{"formula": "SnMgCa", "sg": "Pnma", "xc": "r2SCAN meta-GGA", "formation energy from the elements [eV atom⁻¹]": -0.7}
{"formula": "InYBa₂Te₅", "sg": "Cmc2₁", "xc": "r2SCAN meta-GGA", "B0 [GPa]": 30}
{"formula": "CaMnC", "sg": "P42/nnm", "xc": "r2SCAN meta-GGA", "formation energy from the elements [eV atom⁻¹]": 0.0}
{"formula": "CrGeSe3", "sg": "R-3", "xc": "r²SCAN+rVV10", "remark": "the magnetic order is undecided", "net spin moment [μ_B/atom]": 0.6}
{"formula": "WTl₂O₄", "sg": "P-3m1", "xc": "r²SCAN+rVV10", "atomic volume [Å³/atom]": 19}
{"formula": "Nb₅Se₂", "sg": "I4/mmm", "xc": "r²SCAN, from the optical spectrum", "plasma frequency of the conduction electrons [eV]": 4.07}
{"formula": "PbGeS₂", "sg": "Pmc2₁", "xc": "r²SCAN+rVV10", "B0 [GPa]": 42}
{"formula": "B2 IrSc", "xc": "r2SCAN meta-GGA", "r2SCAN electron-phonon resistivity at 300 K in the lowest-resistivity direction [uOhm cm]": 3.20}
{"formula": "Nd4ZnSe3", "sg": "I4/mmm", "xc": "r2SCAN meta-GGA", "theoretical density [g/cm^3]": 6.77, "energy relative to competing phases [meV atom⁻¹]": -1, "density of states at the Fermi energy [per eV per atom]": 0.38}
{"formula": "GaOF", "sg": "Pmn2₁", "xc": "r2SCAN meta-GGA", "atomic volume [Å³/atom]": 10}
{"formula": "ZrBa₆O₈", "sg": "Fm-3m", "xc": "DD-r²SCANH with spin-orbit coupling", "computed Eg [eV]": 4.9}
{"formula": "Zn₂Ba₂Sb₂O", "sg": "P6₃/mmc", "case": "(11-21) facet", "xc": "r2SCAN meta-GGA", "surface energy [J m⁻²]": 0.7}